Calculated properties

- PtAu2 (space group C2/m), +1.2% uniaxial strain along [100]: r2SCAN meta-GGA density of states within about 0.2 eV of the Fermi level 0.452 states/eV per atom, energy relative to the unstrained cell 0.327 meV/atom, uniaxial stress, positive in tension 0.711 GPa
- intermetallic Ba2ZnCu (space group P4/mmm, #123), on the lattice of Ba2AuCu: rev-vdW-DF2 density of states within about 0.2 eV of the Fermi level 1.091 states/eV per atom